DFT results

crystal; symmetry; case; method; strain-induced change in total energy [meV per atom]; average of the two in-plane principal stresses (tension taken as positive) [GPa]
VGeSi; F222; +2.4% biaxial strain in the (010) plane; PET-OMat-S (machine-learned potential); 18.15; 8.373